Simulation summary

Compound, Symmetry, Theory, ΔH_f [eV per atom]
BeCdSi2P4, I-4, DFT-r2SCAN, -0.32
TaNb2N4, P4/mmm, DFT-PBEsol, -1.10
Ba6 Ir1 O2, C2/c, r2SCAN+rVV10, -1.28
Al4 B1 Mo2 Y1, I4/mmm, DFT-r2SCAN, -0.05
Au3 Ga4 Li1 S8, Pmc2₁, r2SCANh, -0.71
In1 Mg2 Sb1 Te2, R3m, r2SCAN+rVV10, -0.66
Ba1 Ni1 O3, P6₃cm, DFT-r2SCAN, -1.96
Al1 C2 Cs1 N4, Pnma, r2SCAN+rVV10, -0.63
Fe3 Ge2 O8, Pnnm, r2SCAN+U, -1.72
BiGaTe, R-3m, r2SCAN+rVV10, -0.23
Bi2 Cl1 I1 O2, Pmma, r2SCAN+rVV10, -1.29
As2 Pb2 Sn1, R-3m, optB86b-vdW, -0.03